Simulation summary

1. Al₃NP₂ (space group P3m1): r2SCAN meta-GGA calculated smallest direct gap 0.589 eV